{"compound": "Sn₇C", "space_group": "Pm, monoclinic", "method": "HSE12s", "electronic DOS in a window of about ±0.2 eV centered on the Fermi energy [states/eV per atom]": 0.138}
{"compound": "InNiSn", "space_group": "F4̄3m, cubic", "method": "r²SCAN", "electron-phonon coupling strength λ": 0.268, "electron mean free path at 300 K [nm]": 17.87}
{"compound": "Mg₃Cd₂HgS₆", "space_group": "C2/m, monoclinic", "method": "HLE17", "remark": "doubtful", "harmonic mean of the directional hole effective masses [m0]": 1.290}
{"compound": "BeZnGe₂As₄", "space_group": "I4̄, tetragonal", "method": "PBEsol+D3", "electron band mass [m0]": 0.20}